Ba2Ge2Bi (space group P21/m) by r²SCAN -> volumetric mass density 6.02 g/cc, energy relative to competing phases 97 meV atom⁻¹, E_coh per atom 3.54 eV per atom, total DOS at the Fermi energy 0.32 per eV per atom
orthorhombic Mn1 O5 V4 (space group #36) by r²SCAN+U -> volumetric mass density 5.50 g/cc
orthorhombic Co2 Ru5 (space group #63) by r²SCAN -> volumetric mass density 11.52 g/cc, energy relative to competing phases 26 meV atom⁻¹
monoclinic H6 Sr1 Ti2 (space group #14) by r²SCAN -> volumetric mass density 3.46 g/cc, energy relative to competing phases 54 meV atom⁻¹, E_coh per atom 3.33 eV per atom, total DOS at the Fermi energy 0.27 per eV per atom